First-principles data

We ran DFT (r2SCAN) on C interstitial near the SiO$_2$/Si$_3$N$_4$ interface (1.3 Å into the amorphous SiO2 from interface 2, bonded to 1 N + 1 O + 1 Si at charge +2, bonded to 1 O + 2 Si at charge -2) (remark: one site in one model; shallow levels aren't counted; the defect moves or rebonds away from this site) and found that its stable charge state at the a-Si$_3$N$_4$ VBM is 0.00 e and its most stable charge state when E$_F$ lies at the CBM of a-Si$_3$N$_4$ is -2 e.

When gaseous W(CO)4(NMe3)⁺ (rearranged, cation of: tetracarbonyl(trimethylamine)tungsten) is calculated with ωB97M-V//ωB97X-D3(BJ), the GS spin multiplicity is 2.

We ran DFT (r2SCAN) on an O atom (bonded to 4 In; 3.36 Å from the defect) at interstitial H (charge -1; as a hydroxyl; nearest metals In at 2.5 Å, In at 2.6 Å, In at 2.7 Å, In at 2.9 Å and In at 3.0 Å) in am-In$_2$O$_3$ (remark: such values missed their lab check; a learned potential made the glass; it may ionize in a larger cell; metals trap two of the electrons, and in HSE06 such forms are almost never as stable as charge +1) and found that its NQCC C_Q for ¹⁷O is 2.36 MHz and its quadrupole asymmetry parameter η is 0.56.

When hydrogen in an interstitial position complexed with tin substituting for silicon in α-quartz silicon(IV) oxide (space group P3$_2$21, #154) (spin magnetic moments of 0 and 1 μB in charge states +1 and 0, respectively) is calculated with HISS (remark: such values missed their lab check), the Franck–Condon relaxation energy in charge state +1 after a vertical transition from charge state 0 is 2.37 eV and the Franck–Condon relaxation energy in charge state 0 after a vertical transition from charge state +1 is 2.13 eV.

When decohesion at a (0001) layer of platinum atoms substituting for ruthenium in hexagonal elemental ruthenium (Ru) (space group P6$_3$/mmc, #194) (3.95 Pt atoms/nm² (1 per 4 primitive surface cells), charge-neutral supercell, cleaved between atomic layers 2.13 Å apart) is calculated with RPBE on rescaled r2SCAN geometries (remark: the same calculation in r2SCAN missed its lab check), the E$_{seg}$ per Pt atom (bulk → relaxed cleavage surface, negative values weaken cohesion) is -0.79 eV and the change in relaxed work of separation ΔW$_{sep}$/W$_{sep}$,0 relative to the pure crystal is -10.0 %.

When an In atom (bonded to 5 O; to 6 O without the defect; 2.84 Å from the defect) at an O vacancy with one H 2.6 Å away (charge -1; as H on metal; the missing O was bonded to 3 In; the metals nearest to the vacant site are In at 1.7 Å, In at 1.8 Å, In at 2.3 Å, In at 3.1 Å and Ga at 3.4 Å) in amorphous InGaZnO_x (In/Ga/Zn molar ratio 2/1/1) is calculated with DFT (r2SCAN) (remark: not checked against measurements; a learned potential made the glass; it may ionize in a larger cell; metals trap two of the electrons, and in HSE06 such forms are almost never as stable as charge +1; without the cell's charged background, about 0.2 eV higher per unit of positive charge; with the core hole its sign may differ), the In 1s binding energy shift without final-state effects, relative to the In average in the defect-free film is -0.26 eV and the initial-state indium 1s core-electron binding energy minus that of the same atom without the defect is 0.02 eV.

We ran DFT (LDA) on Ca/Sn co-substituted AlN in the layered hexagonal phase, kept flat, with cation-site fractions of 25% and 25%, respectively (zero external stress, random alloy modelled by one Al$_{24}$Ca$_{12}$Sn$_{12}$N$_{48}$ SQS) (remark: not checked against measurements) and found that its lattice parameter a is 3.545 Å and its lattice constant c is 4.470 Å.

We ran HSE06-D3(BJ)//r2SCAN+rVV10 with a ωB97M-V cluster correction on the etch step (*N)2(*NH)Si(CH3) + HCl(g) → (*N)2(*NH)SiCl + CH4(g) (HCl replacing CH3) on β-Si3N4(0001) with 6.0 NH2 and 6.0 NH per nm² (1.50 nm² cell) (remark: r2SCAN+rVV10 missed its lab check on barriers; a higher saddle may lie on the way; the saddle may be that of another motion) and found that its TS energy relative to isolated reactants is 1.10 eV and its reverse activation energy relative to the adsorbed products is 2.51 eV.